Formula  Case  Method  Remark  Total energy referenced to the bulk rutile structure (space group P42/mnm) [meV per cation]  Bulk energy difference ΔE (parent crystal minus P42/mnm rutile) [meV per cation]
free-standing (210)-cut slab of Pbca TiO$_{2}$ (brookite) containing 6 layers of metal atoms  bare slab, Miller indices for a 9.2 × 5.4 × 5.1 Å cell  r2SCAN+rVV10  not checked against measurements; these methods wrongly put other TiO2 phases below rutile  198.0  -15.8